Simulation summary

Within ωB97X-D3(BJ), the gas-phase reaction MoH2Cp2 + SiH(OSiH3)3 → MoH(Si(OSiH3)3)Cp2 + H2 (second reactant: a molecular model of a hydride; surface modeled: silica) is found to have a length of the new molybdenum–silicon bond in the first reaction product of 2.45 angstrom, a Mayer bond order (MBO) of the newly formed Mo–Si bond in the first product of 0.92, a Hirshfeld charge of Mo in the first product of 0.32 e, an interatomic distance for the second product's new H-H bond of 0.76 angstrom and an order of the new H–H bond in the second reaction product from Mayer analysis of 1.00.